When random substitution of rhodium by ruthenium in rhodium aluminide (RhAl) (Pm-3m, #221) (concentration 24% on the rhodium sublattice, 11.8 per 100 sites overall, frozen ions, orientationally averaged) is calculated with PBEsol + Kubo-Greenwood (remark: not checked against measurements; over 15% unsure, as the sampled cells differ; the extrapolation to zero broadening is over 20% unsure), the residual resistivity ρ0 is 8.9 uOhm cm and the residual electrical resistivity normalized by defect concentration is 0.75 μΩ cm per % of sites. We ran PBEsol + Kubo-Greenwood on randomly distributed N interstitials in titanium disilicide (TiSi2) (Fddd, #70) (N_defects/N_sites = 2.9/100, static ions, directional average) (remark: not checked against measurements) and found that its residual resistivity ρ0 is 44.7 uOhm cm and its residual electrical resistivity normalized by defect concentration is 16 μΩ cm per % of sites. When randomly placed Si atoms on Ru sites in Ru2Si (Pnma) (6.2 per 100 lattice sites, or 9% of the Ru sites, atoms at rest, averaged over directions) is calculated with LDA + Kubo-Greenwood on PBEsol geometries (remark: not checked against measurements), the residual resistivity ρ0 is 176 uOhm cm and the residual electrical resistivity normalized by defect concentration is 28 μΩ cm per % of sites. When random vacancies on the Si sublattice of cobalt disilicide (CoSi2) (Fm-3m, #225) (concentration 9% on the silicon sublattice, 5.8 per 100 sites overall, frozen ions, orientationally averaged) is calculated with r2SCAN + Kubo-Greenwood on PBEsol geometries (remark: not checked against measurements), the residual resistivity ρ0 is 117 uOhm cm and the residual electrical resistivity normalized by defect concentration is 20 μΩ cm per % of sites. When random vacancies on the Ta sublattice of ditantalum nitride (Ta2N) (P-3m1, #164) (concentration 5% on the tantalum sublattice, 3.0 per 100 sites overall, frozen ions, orientationally averaged) is calculated with LDA + Kubo-Greenwood on PBEsol geometries (remark: not checked against measurements), the residual resistivity ρ0 is 60.2 uOhm cm and the residual electrical resistivity normalized by defect concentration is 20 μΩ cm per % of sites. We ran PBEsol + Kubo-Greenwood on randomly placed interstitial N atoms in CuAl2 (I4/mcm) (2.9 per 100 lattice sites, atoms at rest, averaged over directions) (remark: not checked against measurements) and found that its residual resistivity ρ0 is 26.3 uOhm cm and its residual electrical resistivity normalized by defect concentration is 9.2 μΩ cm per % of sites. When random vacancies on the Si sublattice of platinum silicide (PtSi) (Pnma, #62) (concentration 24% on the silicon sublattice, 12.0 per 100 sites overall, frozen ions, orientationally averaged) is calculated with r2SCAN + Kubo-Greenwood on PBEsol geometries (remark: not checked against measurements; the perfect host distorts too; part may come from the host's own distortion; a cell changed shape, which a film might not allow), the residual resistivity ρ0 is 166 uOhm cm and the residual electrical resistivity normalized by defect concentration is 14 μΩ cm per % of sites. We ran r2SCAN + Kubo-Greenwood on PBEsol geometries on randomly distributed H interstitials in nickel disilicide (NiSi2) (Fm-3m, #225) (N_defects/N_sites = 2.9/100, static ions, directional average) (remark: not checked against measurements; over 15% unsure, as the sampled cells differ; the extrapolation to zero broadening is over 20% unsure; unreliable and perhaps mostly an artifact, as the method gives even the perfect crystal a sizable resistivity) and found that its residual resistivity ρ0 is 2.7 uOhm cm and its residual electrical resistivity normalized by defect concentration is 0.93 μΩ cm per % of sites. When randomly distributed H interstitials in molybdenum disilicide (MoSi2) (I4/mmm, #139) (N_defects/N_sites = 12.2/100, static ions, directional average) is calculated with LDA + Kubo-Greenwood on PBEsol geometries (remark: not checked against measurements; the extrapolation to zero broadening is over 20% unsure; may be somewhat high, as the method gives the perfect crystal a resistivity too; the host has few or slow carriers, so it may be off severalfold), the residual resistivity ρ0 is 13.2 uOhm cm and the residual electrical resistivity normalized by defect concentration is 1.1 μΩ cm per % of sites. When randomly placed interstitial O atoms in Ti (P63/mmc) (3.1 per 100 lattice sites, atoms at rest, averaged over directions) is calculated with PBEsol + Kubo-Greenwood (remark: not checked against measurements; the extrapolation to zero broadening is over 20% unsure; may be somewhat high, as the method gives the perfect crystal a resistivity too), the residual resistivity ρ0 is 35.8 uOhm cm and the residual electrical resistivity normalized by defect concentration is 11 μΩ cm per % of sites. We ran LDA + Kubo-Greenwood on PBEsol geometries on antisite disorder in Pd2Al3 (P-3m1) (long-range order parameter 0.00, where 1 is ordered and 0 random, atoms at rest, averaged over directions) (remark: not checked against measurements; the lattice partly rebuilt itself on relaxing; a cell changed shape, which a film might not allow; not fully relaxed) and found that its residual resistivity ρ0 is 113 uOhm cm. We ran r2SCAN + Kubo-Greenwood on PBEsol geometries on randomly placed interstitial H atoms in Ta (Im-3m) (3.0 per 100 lattice sites, atoms at rest, averaged over directions) (remark: not checked against measurements) and found that its residual resistivity ρ0 is 2.3 uOhm cm and its residual electrical resistivity normalized by defect concentration is 0.77 μΩ cm per % of sites. When anti-site disordering in tungsten disilicide (WSi2) (I4/mmm, #139) (long-range order parameter S = 0.50, with 1 fully ordered and 0 fully disordered, static lattice, directionally averaged) is calculated with r2SCAN + Kubo-Greenwood on PBEsol geometries (remark: not checked against measurements; the host has few or slow carriers, so it may be off severalfold; spin-orbit coupling, which is left out, would probably raise it; the lattice partly rebuilt itself on relaxing; a cell changed shape, which a film might not allow), the residual resistivity ρ0 is 260 uOhm cm. We ran LDA + Kubo-Greenwood on PBEsol geometries on randomly distributed O interstitials in palladium silicide (Pd2Si) (P-62m, #189) (N_defects/N_sites = 3.2/100, static ions, directional average) (remark: not checked against measurements; part may come from the host's own distortion; many defects may have changed form on relaxing; a cell changed shape, which a film might not allow) and found that its residual resistivity ρ0 is 117 uOhm cm and its residual electrical resistivity normalized by defect concentration is 37 μΩ cm per % of sites. We ran r2SCAN + Kubo-Greenwood on PBEsol geometries on random substitution of ruthenium by copper in ruthenium aluminide (RuAl) (Pm-3m, #221) (concentration 6% on the ruthenium sublattice, 2.8 per 100 sites overall, frozen ions, orientationally averaged) (remark: not checked against measurements) and found that its residual resistivity ρ0 is 11.7 uOhm cm and its residual electrical resistivity normalized by defect concentration is 4.1 μΩ cm per % of sites. When random substitution of aluminum by scandium in scandium trialuminide (Al3Sc) (Pm-3m, #221) (concentration 8% on the aluminum sublattice, 5.8 per 100 sites overall, frozen ions, orientationally averaged) is calculated with LDA + Kubo-Greenwood on PBEsol geometries (remark: not checked against measurements), the residual resistivity ρ0 is 90.1 uOhm cm and the residual electrical resistivity normalized by defect concentration is 16 μΩ cm per % of sites. When random substitution of copper by silicon in copper (Cu) (Fm-3m, #225) (N_defects/N_sites = 2.9/100, static ions, directional average) is calculated with PBEsol + Kubo-Greenwood (remark: not checked against measurements), the residual resistivity ρ0 is 7.5 uOhm cm and the residual electrical resistivity normalized by defect concentration is 2.6 μΩ cm per % of sites. When Ir65Al35 (amorphous) (melt-quenched, static structure) is calculated with PBEsol + Kubo-Greenwood (remark: the same calculation in r2SCAN missed its lab check on glasses; a learned potential made the glass), the residual resistivity is 169 uOhm cm. We ran r2SCAN + Kubo-Greenwood on PBEsol geometries on randomly placed Cl atoms on N sites in TiN (Fm-3m) (12.0 per 100 lattice sites, or 24% of the N sites, atoms at rest, averaged over directions) (remark: not checked against measurements) and found that its residual resistivity ρ0 is 121 uOhm cm and its residual electrical resistivity normalized by defect concentration is 10 μΩ cm per % of sites. We ran PBEsol + Kubo-Greenwood on Al5Mo (amorphous) (melt-quenched, static structure) (remark: the same calculation in r2SCAN missed its lab check on glasses; a learned potential made the glass) and found that its residual resistivity is 208 uOhm cm. We ran r2SCAN + Kubo-Greenwood on PBEsol geometries on random vacancies on the Si sublattice of hafnium monosilicide (HfSi) (Pnma, #62) (concentration 12% on the silicon sublattice, 6.2 per 100 sites overall, frozen ions, orientationally averaged) (remark: not checked against measurements; spin-orbit coupling, which is left out, would probably raise it) and found that its residual resistivity ρ0 is 149 uOhm cm and its residual electrical resistivity normalized by defect concentration is 24 μΩ cm per % of sites. When random substitution of tungsten by phosphorus in tungsten (W) (Im-3m, #229) (N_defects/N_sites = 12.0/100, static ions, directional average) is calculated with LDA + Kubo-Greenwood on PBEsol geometries (remark: not checked against measurements; spin-orbit coupling, which is left out, would probably raise it), the residual resistivity ρ0 is 101 uOhm cm and the residual electrical resistivity normalized by defect concentration is 8.4 μΩ cm per % of sites. When random substitution of titanium by aluminum in titanium aluminide (TiAl) (P4/mmm, #123) (concentration 12% on the titanium sublattice, 5.9 per 100 sites overall, frozen ions, orientationally averaged) is calculated with r2SCAN + Kubo-Greenwood on PBEsol geometries (remark: not checked against measurements), the residual resistivity ρ0 is 69.8 uOhm cm and the residual electrical resistivity normalized by defect concentration is 12 μΩ cm per % of sites. We ran r2SCAN + Kubo-Greenwood on PBEsol geometries on W72Si18N10 (amorphous) (melt-quenched, static structure) (remark: this method missed its lab check on glasses; a learned potential made the glass) and found that its residual resistivity is 164 uOhm cm.